formula  case  theory  remark  quadrupole coupling constant C_Q of ¹¹⁵In [MHz]
amorphous InGaZnO4 (cooled at 3 K/ps)  In atom (bonded to 5 O at 2.08 to 2.21 Å), defect-free, quenched sample 7  LAK on r2SCAN geometries  such values missed their lab check, which had only other elements; a learned potential made the glass  -138